Computed values

B2 HfRu
functional: DFT-r2SCAN
density of states at the Fermi level: 0.17 per eV per atom

Ir3InGa2 [P4/mmm]
functional: DFT-r2SCAN
worst-axis resistivity scaling figure of merit ρ_0 × λ: 15.8 ×10⁻¹⁶ Ω m²

V3Zn2C [P4132]
functional: DFT-r2SCAN
plasma frequency: 2.67 eV
r.m.s. Fermi speed: 2.53 ×10⁵ m/s
bulk resistivity × electron mean free path: 18.9 ×10⁻¹⁶ Ω m²

Sc3Mg2Ru [Cmmm]
functional: DFT-r2SCAN
remark: metallic, and in good metals electrons carry most of the heat
Pugh ratio (K/G): 1.76
longitudinal acoustic velocity: 5.56 km/s
transverse acoustic velocity: 3.16 km/s
mean sound velocity v_m: 3.52 km/s
Θ_D: 380 K
minimum lattice thermal conductivity κ_min: 0.87 W/m·K

Np2Se5 [P42/nmc]
functional: DFT-r2SCAN
n(Np 6d) per atom summed over filled states: 2.2
n(Np 5f) per atom summed over filled states: 4.1
barycentre of the filled part of the Np 5f band referenced to the Fermi energy: -0.68 eV
n(Se 4p) per atom summed over filled states: 4.3
barycentre of the filled part of the Se 4p band referenced to the Fermi energy: -2.75 eV

Hf2Zn [I4/mcm]
functional: DFT-r2SCAN
volume-normalized absorption cross section of a small nanosphere in water (400–700 nm): 15 μm²/μm³
volume-normalized absorption cross section of a small nanosphere in water (700–1350 nm): 4.4 μm²/μm³

YZr2Co3 [P4/mmm]
functional: DFT-r2SCAN
real part of the dielectric function at 633 nm: 11
imaginary part of the dielectric constant at a wavelength of 633 nm: 17

Rb2SSb2Sc2 [I4/mmm]
functional: DFT-HSE06
calculated VBM–CBM gap: 0.00 eV

Mn6SmSn6 [P6/mmm]
functional: DFT-r2SCAN
average Bader charge of Sm: 1.39 e
average Bader charge of Mn: 0.32 e
average Bader charge of Sn: -0.55 e

Pd4Pt [R-3m]
functional: DFT-r2SCAN
volume-normalized absorption cross section of a small nanosphere in water (400–700 nm): 13 μm²/μm³
volume-normalized absorption cross section of a small nanosphere in water (700–1350 nm): 2.5 μm²/μm³

PdTi4Zn3 [Pmma]
functional: DFT-r2SCAN
density of states at the Fermi level: 0.65 per eV per atom

C8H10Br3NO8Pb [P-1]
functional: r2SCAN+rVV10
energy offset between the first and second valence bands: 0.18 eV

Ba3PPd [P21/c]
functional: r2SCAN+rVV10
main component V_zz of the EFG tensor at P: 1.12 ×10²¹ V/m²
EFG asymmetry parameter η at the P site: 0.90

AlNbNi2 [P63/mmc]
functional: DFT-r2SCAN
magnitude of e²qQ/h at the Nb site: 79.9 MHz
position of the highest-frequency peak in the niobium NQR spectrum: 13.3 MHz
main component V_zz of the EFG tensor at Al: 4.15 ×10²¹ V/m²
EFG asymmetry parameter η at the Al site: 0.00
magnitude of e²qQ/h at the Al site: 14.7 MHz
position of the highest-frequency peak in the aluminum NQR spectrum: 4.41 MHz

C28H28Br2Cd2N4O10 [P-1]
functional: r2SCAN+rVV10 shifted to the HSE06 gap
refractive index at 589 nm in a direction 44° from the a axis: 1.52
index of refraction at 589 nm along a principal axis tilted 4° from b: 1.83
refractive index (589 nm, 46° from c): 1.87

C13H14ClNO2S2 [P21]
functional: r2SCAN+rVV10
average Bader charge of C: 0.16 e
average Bader charge of H: 0.11 e
average Bader charge of O: -1.19 e
average Bader charge of N: -1.26 e
average Bader charge of S: 0.17 e
average Bader charge of Cl: -0.28 e